DFT results

Calculations on a (100) slab of hafnium ruthenium silicide (Hf2RuSi2) in P4/mbm, #127 (film thickness 9.4 Å) with DFT (PBEsol) yield a surface energy per unit area of 2.5 J m-2.